Simulation summary

Sc2Y2Si3 (P-6m2), (11-20) facet, 7.1 Å film by DFT-r2SCAN → surface energy σ 1.13 J m-2
SnInAu2 (Pmn2_1), (100) facet, 4.0 Å film by DFT-PBE (remark: doubtful: it includes the strain energy of another functional's geometry) → surface energy σ 0.60 J m-2